Relaxed structures from a DFT study of Si on C's site near the interface of SiO2 on the polar faces of 4H-SiC (model 3)

They can include metastable forms and reference structures, such as a clean host or a free molecule. Learned potentials proposed many of the starting structures, and made any amorphous part.

A periodic cell (C90H8O62Si120, charge -1, net moment 1 μB), relaxed in HSE06:
280
Lattice="11.0972 0 0 -0.4268 11.089 0 -0.2774 0.1456 26.3739" pbc="T T T"
C 8.045 0.862 0.522
C 5.494 9.618 0.451
C 4.12 4.49 0.608
C 3.267 7.48 0.573
Si 7.328 10.104 0.599
C 0.015 0.017 0.746
C 5.032 1.518 0.694
C 10.141 3.009 0.742
C 7.137 3.759 0.678
C 1.95 2.158 0.753
C 1.155 5.207 0.762
C 6.336 6.693 0.79
C 0.327 8.149 0.815
C 2.409 10.394 0.816
C 9.29 5.962 0.852
Si 9.761 1.251 1.245
Si 3.715 2.733 1.234
Si 5.036 7.943 1.236
Si 4.215 10.857 1.227
Si 6.752 2.004 1.283
Si 8.85 4.222 1.344
Si 5.856 4.968 1.317
Si 2.866 5.732 1.269
C 8.458 8.908 1.26
Si 0.733 3.483 1.352
Si -0.106 6.436 1.401
Si 2.03 8.644 1.382
Si 10.198 9.402 1.442
Si 8.022 7.17 1.493
Si 1.617 0.513 1.619
Si 7.27 10.03 2.93
C 9.787 1.277 3.195
C 6.732 2.036 3.189
C 3.729 2.735 3.166
C 0.773 3.483 3.243
C 8.876 4.162 3.241
C 5.861 4.95 3.212
C 2.884 5.692 3.183
C 4.989 7.869 3.172
C 4.137 10.861 3.167
C -0.08 6.423 3.283
C 2.09 8.627 3.269
C 10.306 9.367 3.334
C 1.618 0.516 3.414
C 8.045 7.032 3.355
Si 6.231 0.344 3.845
Si 8.46 2.447 3.842
Si 5.442 3.236 3.814
Si 2.472 3.975 3.83
Si 4.573 6.173 3.822
Si 3.342 1.018 3.867
Si 0.339 1.787 3.903
Si 10.578 4.699 3.875
Si 7.595 5.356 3.895
Si 1.629 6.914 3.88
Si 9.743 7.654 3.918
Si 6.699 8.181 3.923
Si 3.783 9.132 3.852
Si 9.099 10.652 3.934
Si 0.845 9.843 3.968
C 5.455 3.223 5.725
C 2.479 3.972 5.741
C 4.601 6.184 5.735
C 6.304 0.274 5.757
C 3.345 1.014 5.767
C 0.342 1.76 5.794
C 8.456 2.464 5.752
C 10.587 4.706 5.775
C 7.591 5.406 5.787
C 1.631 6.922 5.779
C 9.739 7.662 5.81
C 6.73 8.359 5.8
C 3.769 9.141 5.762
C 0.802 9.871 5.845
C 8.923 10.619 5.814
Si 7.178 10.113 6.341
Si 1.634 0.526 6.41
Si 9.741 1.256 6.407
Si 6.736 1.991 6.358
Si 3.757 2.741 6.367
Si 0.777 3.485 6.393
Si 8.883 4.192 6.38
Si 5.874 4.944 6.365
Si 2.905 5.691 6.381
Si -0.076 6.432 6.404
Si 8.028 7.145 6.396
Si 5.024 7.896 6.396
Si 2.073 8.638 6.422
Si 10.182 9.38 6.439
Si 4.187 10.866 6.387
C 6.738 1.995 8.246
C 1.624 0.53 8.31
C 9.738 1.257 8.282
C 3.749 2.745 8.257
C 0.78 3.487 8.288
C 8.894 4.215 8.264
C 5.873 4.956 8.255
C 2.9 5.697 8.279
C -0.069 6.446 8.298
C 8.034 7.168 8.279
C 5.02 7.903 8.284
C 2.057 8.646 8.316
C 10.17 9.39 8.329
C 7.176 10.112 8.253
C 4.176 10.864 8.275
Si 7.173 3.728 8.846
Si 8.025 0.753 8.863
Si 5.02 1.51 8.873
Si 2.059 2.258 8.926
Si 10.167 2.977 8.892
Si 4.166 4.461 8.897
Si 1.199 5.212 8.923
Si 9.32 5.949 8.897
Si 6.324 6.684 8.88
Si 3.322 7.41 8.938
Si 8.46 8.889 8.925
Si 5.464 9.633 8.885
Si 2.475 10.376 8.925
Si -0.515 11.121 8.942
Si 0.351 8.167 8.96
C 8.017 0.749 10.74
C 7.176 3.738 10.711
C 5.007 1.517 10.76
C 2.059 2.272 10.838
C 10.165 2.974 10.771
C 4.157 4.47 10.793
C 1.191 5.223 10.825
C 9.334 5.963 10.782
C 6.331 6.696 10.759
C 3.311 7.413 10.848
C 8.468 8.886 10.844
C 5.457 9.633 10.775
C 2.468 10.388 10.822
C 0.352 8.19 10.882
C -0.526 11.135 10.854
Si 6.735 2.003 11.28
Si 8.895 4.228 11.319
Si 5.886 4.968 11.312
Si 1.619 0.543 11.444
Si 9.679 1.274 11.432
Si 0.753 3.5 11.421
Si 8.036 7.14 11.444
Si 5.038 7.903 11.395
Si 7.168 10.121 11.39
Si 4.186 10.876 11.392
Si 3.774 2.762 11.474
Si 2.885 5.685 11.485
Si -0.072 6.46 11.473
Si 2.064 8.681 11.501
Si 10.162 9.42 11.521
C 6.727 1.99 13.09
C 8.92 4.246 13.143
C 5.863 4.981 13.129
C 1.616 0.585 13.328
C 0.72 3.515 13.302
C 5.041 7.877 13.269
C 7.153 10.103 13.267
C 4.204 10.879 13.277
C 9.621 1.294 13.358
C 2.874 5.672 13.446
C -0.052 6.481 13.392
C 8.037 7.097 13.373
C 2.095 8.719 13.436
C 3.807 2.776 13.454
C 10.165 9.453 13.484
Si 6.338 0.329 13.772
Si 0.248 1.793 13.844
Si 6.753 8.346 13.846
Si 3.371 1.019 13.917
Si 8.291 2.647 13.858
Si 5.66 3.293 13.886
Si 10.523 4.757 13.903
Si 7.545 5.255 13.882
Si 4.642 6.138 13.866
Si 2.4 3.91 14.044
Si 1.657 6.995 14.038
Si 9.725 7.677 14.019
Si 3.87 9.16 13.962
Si 8.789 10.657 14.001
Si 0.817 9.99 14.069
C 7.169 3.72 15.103
O 6.468 0.565 15.386
O 3.427 0.844 15.54
O 0.092 1.88 15.456
O 10.215 4.84 15.537
O 4.857 5.959 15.48
H 9.707 7.649 15.501
O 6.723 8.26 15.472
O 4.248 9.156 15.592
O 8.473 10.688 15.637
O 2.059 3.641 15.678
O 1.752 7.211 15.674
O 1.014 10.252 15.714
H 7.168 3.714 16.187
Si 1.016 2.661 16.518
Si 5.57 8.766 16.488
Si 7.13 11.123 16.454
Si 2.395 0.179 16.588
Si 10.519 4.894 17.125
Si 4.701 6.089 17.071
Si 1.847 6.792 17.231
O 1.703 1.458 17.329
O 6.322 9.968 17.274
O 7.931 1.224 17.461
O 0.016 3.441 17.519
O 0.594 5.883 17.519
O 3.17 5.93 17.492
O 5.219 7.565 17.505
O 5.484 4.908 17.81
O 2.71 10.554 17.813
O 9.342 5.489 18.069
O 1.794 7.899 18.404
Si 7.598 1.727 18.941
O 6.976 3.212 18.963
Si 5.69 4.149 19.215
O 10.481 7.701 19.4
Si 2.558 10.569 19.424
Si 9.593 6.329 19.465
O 4.414 3.249 19.64
O 6.539 0.721 19.651
Si 0.883 8.261 19.707
O 8.985 1.772 19.768
O 1.132 9.87 19.829
O 8.126 6.767 19.948
O 3.798 9.645 19.91
O 3.048 0.978 20.051
O 5.988 5.253 20.355
O 10.339 5.306 20.479
O 5.84 7.906 20.516
Si 3.806 2.231 20.759
Si 6.759 6.608 20.786
Si 4.74 8.972 21.038
O 1.327 7.648 21.146
Si 6.269 0.659 21.259
Si 9.046 1.82 21.38
O 5.02 1.61 21.629
O 5.54 10.224 21.701
O 2.852 3.066 21.755
O 10.184 0.805 21.909
O 7.601 1.288 21.921
O 9.341 3.318 21.883
Si 10.29 4.622 21.943
O 2.765 5.712 22.05
O 3.763 8.158 22.021
O 7.147 6.464 22.347
Si 2.431 7.284 22.279
O 0.646 4.221 22.497
Si 2.258 4.289 22.634
O 9.632 5.695 22.952
O 8.723 9.77 23.065
Si 9.505 11.177 23.335
Si 8.211 6.186 23.526
O 1.955 7.545 23.835
O 6.198 8.784 24.069
O -0.173 11.053 24.102
O 9.016 1.057 24.225
O 2.705 4.227 24.2
Si 7.798 9.02 24.18
O 8.465 7.561 24.351
O 6.165 0.216 24.554
O 7.155 2.536 24.573
O 5.272 4.18 24.614
O 7.693 5.101 24.575
O 3.762 9.17 24.571
O 4.054 6.442 24.754
Si 5.207 9.789 24.948
Si 7.578 1.036 25.021
Si 3.107 7.746 25.028
Si 3.912 4.857 25.115
Si 6.759 3.935 25.195
O 7.798 10.102 25.379
Si 0.787 0.377 25.567
O 1.347 1.943 25.728
O 1.7 10.526 25.79
H 4.775 1.66 25.97
H 9.893 3.189 26.019
H 0.81 5.35 26.039
H 9.008 6.165 26.139
H 6.171 6.845 26.074
H 0.041 8.289 26.091

A periodic cell (C90H8O62Si120, charge +2, net moment 2 μB), relaxed in HSE06:
280
Lattice="11.0972 0 0 -0.4268 11.089 0 -0.2774 0.1456 26.3739" pbc="T T T"
Si 7.346 10.099 0.388
C 8.032 0.846 0.497
C 5.512 9.634 0.453
C 4.101 4.508 0.596
C 3.232 7.502 0.564
C -0.002 0.038 0.741
C 5.015 1.531 0.657
C 1.929 2.174 0.731
C 10.116 3.043 0.725
C 7.122 3.772 0.658
C 1.126 5.238 0.751
C 9.247 6.037 0.849
C 6.317 6.715 0.779
C 0.253 8.192 0.818
C 2.393 10.406 0.797
Si 9.756 1.275 1.206
Si 6.733 2.016 1.234
Si 3.698 2.751 1.207
Si 5.005 7.951 1.202
Si 4.202 10.87 1.18
Si 0.718 3.505 1.329
Si 8.824 4.264 1.322
Si 5.833 4.973 1.297
Si 2.847 5.747 1.254
Si -0.132 6.463 1.396
Si 1.992 8.663 1.367
Si 7.968 7.213 1.516
C 8.299 9.085 1.5
Si 10.164 9.466 1.475
Si 1.612 0.533 1.6
Si 7.411 9.888 2.906
C 6.752 2.002 3.148
C 3.729 2.732 3.143
C 4.171 10.84 3.13
C 9.757 1.26 3.172
C 0.762 3.483 3.224
C 8.873 4.18 3.221
C 5.866 4.942 3.197
C 2.879 5.701 3.17
C 5.002 7.893 3.155
C -0.089 6.43 3.277
C 2.073 8.627 3.256
C 1.628 0.51 3.399
C 8.035 7.062 3.369
C 10.287 9.375 3.357
Si 6.22 0.352 3.813
Si 8.461 2.466 3.844
Si 5.432 3.225 3.809
Si 2.47 3.974 3.828
Si 4.563 6.146 3.83
Si 3.35 1.027 3.865
Si 0.363 1.794 3.908
Si 10.579 4.703 3.88
Si 7.587 5.344 3.911
Si 1.623 6.911 3.888
Si 3.765 9.127 3.858
Si 9.757 7.641 3.959
Si 6.64 8.059 4.027
Si 0.862 9.85 3.99
Si 9.222 10.71 4.037
C 6.337 0.24 5.688
C 8.463 2.465 5.736
C 5.463 3.208 5.705
C 2.483 3.963 5.728
C 4.605 6.176 5.726
C 3.766 9.13 5.75
C 3.358 1.004 5.751
C 0.346 1.752 5.784
C 10.59 4.702 5.767
C 7.593 5.404 5.783
C 1.631 6.916 5.774
C 9.743 7.656 5.823
C 6.726 8.351 5.82
C 0.804 9.867 5.848
C 8.928 10.62 5.832
Si 1.643 0.521 6.427
Si 9.748 1.278 6.435
Si 6.751 1.985 6.351
Si 3.762 2.734 6.373
Si 0.783 3.483 6.404
Si 8.892 4.193 6.394
Si 5.877 4.932 6.377
Si 2.902 5.68 6.393
Si -0.066 6.419 6.426
Si 8.046 7.126 6.432
Si 5 7.884 6.427
Si 2.07 8.626 6.441
Si 7.183 10.104 6.383
Si 4.191 10.848 6.382
Si 10.199 9.36 6.477
C 6.742 1.975 8.222
C 3.754 2.735 8.246
C 5.875 4.944 8.247
C 1.63 0.523 8.306
C 9.743 1.251 8.283
C 0.785 3.478 8.282
C 8.897 4.206 8.258
C 2.903 5.687 8.273
C -0.066 6.436 8.3
C 8.035 7.159 8.286
C 5.021 7.892 8.286
C 2.061 8.636 8.314
C 10.173 9.383 8.336
C 7.18 10.103 8.252
C 4.189 10.855 8.253
Si 7.175 3.715 8.849
Si 8.03 0.748 8.878
Si 5.023 1.501 8.878
Si 2.064 2.251 8.938
Si 10.174 2.973 8.907
Si 4.168 4.45 8.907
Si 1.204 5.201 8.938
Si 9.326 5.937 8.916
Si 6.324 6.669 8.897
Si 5.463 9.622 8.9
Si 2.481 10.368 8.932
Si 3.32 7.397 8.956
Si 0.357 8.156 8.982
Si 8.466 8.877 8.95
Si -0.507 11.115 8.961
C 8.02 0.737 10.737
C 7.178 3.723 10.702
C 5.01 1.505 10.752
C 2.063 2.262 10.834
C 10.168 2.963 10.77
C 4.159 4.458 10.788
C 1.194 5.212 10.823
C 9.336 5.952 10.784
C 6.333 6.683 10.758
C 3.313 7.401 10.847
C 8.471 8.874 10.846
C 5.46 9.621 10.772
C 2.474 10.379 10.814
C 0.355 8.18 10.883
C -0.522 11.126 10.854
Si 6.737 1.991 11.29
Si 8.896 4.215 11.328
Si 5.887 4.953 11.32
Si 9.683 1.264 11.447
Si 0.757 3.489 11.432
Si 5.039 7.89 11.406
Si 7.17 10.109 11.402
Si 4.189 10.865 11.401
Si 1.625 0.534 11.454
Si 3.778 2.75 11.485
Si 2.887 5.672 11.497
Si -0.069 6.448 11.487
Si 8.038 7.127 11.459
Si 2.068 8.672 11.512
Si 10.167 9.41 11.537
C 6.729 1.976 13.09
C 8.92 4.232 13.141
C 5.866 4.967 13.128
C 1.619 0.573 13.327
C 0.723 3.502 13.3
C 5.043 7.864 13.268
C 7.155 10.088 13.266
C 4.205 10.866 13.274
C 9.623 1.281 13.359
C 2.876 5.659 13.44
C -0.049 6.468 13.392
C 8.04 7.083 13.374
C 2.098 8.709 13.432
C 3.81 2.763 13.45
C 10.169 9.441 13.483
Si 6.339 0.314 13.776
Si 3.374 1.007 13.923
Si 0.251 1.781 13.853
Si 8.292 2.634 13.866
Si 5.662 3.28 13.892
Si 10.524 4.742 13.906
Si 7.547 5.24 13.889
Si 4.643 6.124 13.87
Si 6.754 8.332 13.855
Si 2.402 3.897 14.05
Si 1.662 6.983 14.042
Si 9.728 7.664 14.027
Si 3.872 9.147 13.97
Si 8.791 10.643 14.008
Si 0.821 9.979 14.077
C 7.171 3.706 15.104
O 6.468 0.544 15.383
O 3.432 0.831 15.54
O 0.094 1.873 15.458
O 10.205 4.819 15.528
O 4.853 5.939 15.476
H 9.71 7.638 15.507
O 6.721 8.239 15.474
O 4.251 9.141 15.591
O 8.473 10.665 15.634
O 2.062 3.629 15.673
O 1.768 7.204 15.667
O 1.02 10.242 15.712
H 7.169 3.702 16.188
Si 1.02 2.652 16.524
Si 5.568 8.743 16.496
Si 7.128 11.097 16.453
Si 2.399 0.17 16.594
Si 10.512 4.884 17.118
Si 4.692 6.063 17.07
Si 1.846 6.78 17.228
O 1.709 1.449 17.33
O 6.32 9.947 17.276
O 7.927 1.211 17.443
O 0.023 3.44 17.52
O 0.57 5.899 17.494
O 3.159 5.903 17.488
O 5.211 7.539 17.505
O 5.478 4.873 17.79
O 2.715 10.543 17.816
O 9.325 5.474 18.051
O 1.798 7.886 18.401
Si 7.593 1.703 18.921
O 6.974 3.185 18.97
Si 5.682 4.121 19.197
Si 9.587 6.319 19.437
O 10.471 7.692 19.388
Si 2.55 10.556 19.424
O 6.549 0.687 19.646
O 4.409 3.221 19.633
O 8.985 1.732 19.746
Si 0.871 8.254 19.687
O 1.122 9.861 19.825
O 8.123 6.75 19.944
O 3.79 9.63 19.917
O 3.045 0.958 20.072
O 5.969 5.233 20.333
O 10.345 5.29 20.446
O 5.831 7.889 20.525
Si 3.818 2.208 20.756
Si 6.746 6.581 20.752
Si 4.732 8.957 21.033
O 1.314 7.64 21.134
Si 6.274 0.632 21.246
Si 9.039 1.803 21.346
O 5.039 1.592 21.631
O 5.534 10.204 21.722
O 2.891 3.05 21.781
O 10.188 0.82 21.925
O 7.614 1.246 21.932
O 9.325 3.297 21.855
Si 10.301 4.582 21.888
O 3.758 8.157 22.044
O 2.76 5.709 22.065
O 7.133 6.415 22.325
Si 2.419 7.283 22.251
O 0.65 4.174 22.459
Si 2.255 4.273 22.609
O 9.649 5.629 22.932
O 8.686 9.767 23.015
Si 9.486 11.154 23.307
Si 8.23 6.137 23.456
O 1.937 7.557 23.826
O 6.211 8.761 24.071
Si 7.826 8.941 24.106
O -0.205 11.014 24.103
O 2.672 4.239 24.204
O 9.004 0.972 24.289
O 8.514 7.511 24.27
O 7.152 2.599 24.524
O 6.252 0.177 24.57
O 5.25 4.2 24.609
O 7.698 5.135 24.593
O 3.754 9.193 24.592
O 4.051 6.465 24.773
Si 5.214 9.767 24.902
Si 7.557 1.135 24.973
Si 3.077 7.755 24.995
Si 3.88 4.874 25.086
Si 6.739 3.993 25.167
O 7.959 9.837 25.441
Si 0.772 0.373 25.537
O 1.327 1.938 25.716
O 1.681 10.52 25.78
H 4.744 1.683 25.932
H 9.877 3.219 26.001
H 0.787 5.38 26.027
H 8.956 6.245 26.134
H 6.172 6.858 26.064
H -0.039 8.339 26.095

A periodic cell (C90H8O62Si120, charge -2), relaxed in HSE06:
280
Lattice="11.0972 0 0 -0.4268 11.089 0 -0.2774 0.1456 26.3739" pbc="T T T"
C 8.432 8.86 0.377
Si 10.202 9.44 0.373
C 0.051 0.137 0.601
C 8.024 0.847 0.577
C 4.101 4.503 0.632
C 3.277 7.491 0.572
C 0.386 8.12 0.641
C 5.435 9.66 0.59
C 5.009 1.544 0.729
C 10.13 3.038 0.738
C 7.116 3.767 0.684
C 1.969 2.216 0.803
C 1.143 5.233 0.765
C 9.288 5.97 0.803
C 6.296 6.713 0.77
C 2.389 10.439 0.799
Si 7.222 10.133 0.966
Si 9.771 1.272 1.226
Si 6.728 2.026 1.308
Si 3.707 2.768 1.291
Si 8.84 4.251 1.326
Si 5.836 4.996 1.312
Si 2.852 5.756 1.272
Si 8.025 7.247 1.286
Si 5.007 7.957 1.279
Si 2.011 8.677 1.335
Si 4.165 10.895 1.271
Si 0.722 3.517 1.366
Si -0.12 6.481 1.371
Si 1.574 0.526 1.592
Si 7.203 10.154 3.134
C 9.772 1.319 3.18
C 6.702 2.096 3.208
C 3.715 2.779 3.206
C 8.857 4.214 3.225
C 5.844 5.005 3.207
C 2.863 5.729 3.187
C 8.039 7.153 3.211
C 4.957 7.906 3.194
C 2.06 8.668 3.236
C 4.085 10.914 3.2
C 0.751 3.527 3.254
C -0.102 6.47 3.256
C 10.246 9.389 3.297
C 1.576 0.552 3.395
Si 8.445 2.493 3.834
Si 5.425 3.3 3.829
Si 2.448 4.018 3.838
Si 7.591 5.453 3.822
Si 4.546 6.211 3.826
Si 6.142 0.442 3.891
Si 3.285 1.058 3.877
Si 0.316 1.826 3.894
Si 10.56 4.753 3.858
Si 1.6 6.96 3.857
Si 9.732 7.743 3.85
Si 6.672 8.212 3.907
Si 3.74 9.173 3.853
Si 0.762 9.861 3.904
Si 9.144 10.677 3.912
C 8.437 2.506 5.747
C 5.439 3.267 5.736
C 2.458 4.011 5.748
C 7.577 5.469 5.738
C 4.577 6.219 5.737
C 6.274 0.319 5.782
C 3.317 1.052 5.776
C 0.321 1.797 5.791
C 10.569 4.745 5.763
C 1.608 6.961 5.766
C 9.711 7.689 5.783
C 6.713 8.388 5.795
C 3.746 9.176 5.765
C 0.784 9.907 5.82
C 8.905 10.667 5.816
Si 5.865 4.992 6.349
Si 7.166 10.151 6.333
Si 1.606 0.551 6.399
Si 9.721 1.291 6.401
Si 6.721 2.035 6.364
Si 3.736 2.779 6.367
Si 0.754 3.52 6.385
Si 8.863 4.241 6.353
Si 2.879 5.73 6.376
Si -0.103 6.474 6.383
Si 8.018 7.186 6.383
Si 5.005 7.931 6.389
Si 2.043 8.678 6.407
Si 10.162 9.412 6.404
Si 4.156 10.9 6.393
C 8.873 4.251 8.248
C 5.863 4.991 8.246
C 1.603 0.558 8.308
C 9.72 1.291 8.282
C 6.722 2.027 8.251
C 3.732 2.775 8.259
C 0.761 3.518 8.285
C 2.882 5.729 8.277
C -0.086 6.477 8.289
C 8.017 7.199 8.274
C 5.003 7.933 8.282
C 2.037 8.675 8.311
C 10.153 9.417 8.315
C 7.157 10.142 8.251
C 4.155 10.893 8.281
Si 7.158 3.759 8.84
Si 10.989 0.058 8.932
Si 8.01 0.781 8.86
Si 5.002 1.539 8.874
Si 2.039 2.285 8.92
Si 10.148 3.009 8.882
Si 4.152 4.493 8.888
Si 1.181 5.243 8.916
Si 9.305 5.981 8.886
Si 6.309 6.716 8.874
Si 3.303 7.441 8.932
Si 8.446 8.919 8.915
Si 5.447 9.66 8.883
Si 2.453 10.403 8.922
Si 0.331 8.197 8.95
C 8.002 0.769 10.739
C 7.163 3.759 10.707
C 4.992 1.537 10.763
C 2.044 2.292 10.835
C 10.149 2.997 10.765
C 4.145 4.492 10.788
C 1.178 5.245 10.823
C 9.322 5.985 10.776
C 6.317 6.717 10.755
C 3.297 7.435 10.847
C 8.454 8.908 10.84
C 5.443 9.652 10.777
C 2.454 10.408 10.823
C -0.115 0.068 10.851
C 0.337 8.212 10.88
Si 6.722 2.023 11.279
Si 8.882 4.251 11.312
Si 5.874 4.988 11.306
Si 1.605 0.562 11.44
Si 9.665 1.295 11.427
Si 0.739 3.52 11.415
Si 8.025 7.161 11.435
Si 5.023 7.92 11.394
Si 7.154 10.141 11.389
Si 4.172 10.893 11.394
Si 3.76 2.782 11.47
Si 2.873 5.705 11.482
Si -0.084 6.481 11.47
Si 2.049 8.7 11.5
Si 10.147 9.441 11.518
C 6.716 2.001 13.091
C 8.909 4.261 13.136
C 5.856 4.991 13.122
C 1.606 0.597 13.325
C 0.709 3.527 13.298
C 5.03 7.882 13.273
C 7.14 10.115 13.27
C 4.193 10.888 13.282
C 9.608 1.309 13.356
C 2.867 5.681 13.447
C -0.06 6.494 13.394
C 8.029 7.111 13.364
C 2.083 8.729 13.44
C 3.796 2.787 13.455
C 10.152 9.469 13.486
Si 6.327 0.341 13.78
Si 0.238 1.803 13.839
Si 6.743 8.355 13.842
Si 3.36 1.028 13.92
Si 8.282 2.662 13.854
Si 5.651 3.306 13.884
Si 10.513 4.768 13.896
Si 7.537 5.268 13.876
Si 4.637 6.139 13.874
Si 2.389 3.918 14.043
Si 1.653 7.003 14.046
Si 9.714 7.69 14.016
Si 3.86 9.165 13.967
Si 8.774 10.672 14.008
Si 0.805 10.002 14.069
C 7.163 3.734 15.099
O 6.454 0.574 15.396
O 3.418 0.842 15.542
O 0.089 1.872 15.45
O 10.207 4.836 15.528
O 4.868 5.917 15.485
H 9.694 7.659 15.498
O 6.717 8.249 15.467
O 4.24 9.139 15.597
O 8.452 10.704 15.643
O 2.048 3.636 15.675
O 1.775 7.201 15.683
O 1.006 10.255 15.714
H 7.165 3.724 16.184
Si 1.009 2.651 16.516
Si 5.562 8.736 16.489
Si 7.105 11.12 16.473
Si 2.391 0.173 16.596
Si 10.516 4.881 17.115
Si 4.73 6.027 17.085
Si 1.872 6.753 17.238
O 1.7 1.454 17.33
O 6.3 9.945 17.27
O 7.883 1.191 17.516
O -0.002 3.422 17.51
O 0.612 5.848 17.496
O 3.191 5.879 17.49
O 5.233 7.518 17.495
O 5.516 4.845 17.831
O 2.702 10.536 17.816
O 9.341 5.481 18.048
O 1.822 7.842 18.425
Si 7.601 1.63 19.036
O 7.053 3.158 19.063
Si 5.749 4.097 19.255
O 10.522 7.604 19.438
Si 2.565 10.535 19.433
Si 9.602 6.252 19.486
O 6.481 0.678 19.726
O 4.478 3.185 19.679
Si 0.909 8.206 19.733
O 8.983 1.483 19.847
O 1.144 9.82 19.827
O 3.808 9.614 19.912
O 8.148 6.727 19.963
O 3.055 0.947 20.053
O 10.299 5.144 20.44
O 6.012 5.236 20.363
O 5.856 7.891 20.458
Si 3.825 2.181 20.79
Si 6.772 6.604 20.793
Si 4.76 8.934 21.033
O 1.357 7.616 21.175
Si 6.25 0.597 21.349
Si 9.087 1.497 21.478
O 4.984 1.534 21.709
O 2.865 3.041 21.755
O 5.519 10.158 21.767
O 9.533 2.999 21.855
Si 10.279 4.411 21.893
O 7.56 1.243 22.012
O 3.809 8.089 22.007
O 10.036 0.375 22.063
O 2.792 5.674 22.058
Si 2.472 7.245 22.294
O 7.116 6.499 22.357
O 0.663 4.206 22.473
Si 2.26 4.257 22.633
O 9.48 5.388 22.869
O 8.395 9.675 23.297
Si 8.186 6.095 23.497
Si 9.529 10.841 23.636
O 2.038 7.546 23.853
O 0.399 0.36 23.976
O 2.665 4.213 24.206
O 8.736 7.31 24.356
O 9.04 0.815 24.501
O 7.225 2.535 24.573
O 7.515 5.105 24.555
O 6.529 8.654 24.648
O 3.983 9.062 24.582
O 5.184 3.987 24.664
Si 8.221 8.813 24.731
O 5.909 11.171 24.651
O 4.096 6.359 24.763
Si 3.206 7.705 25.035
O 9.834 9.58 25.023
Si 7.582 1.067 25.101
Si 3.879 4.789 25.137
Si 5.384 9.68 25.122
Si 6.702 3.899 25.206
Si 0.903 0.612 25.464
O 1.478 2.14 25.742
O 1.76 10.677 25.759
H 4.726 1.685 26.005
H 9.903 3.224 26.015
H 0.806 5.363 26.042
H 6.043 6.874 26.05
H 0.356 7.994 25.978
H 9.065 6.128 26.088
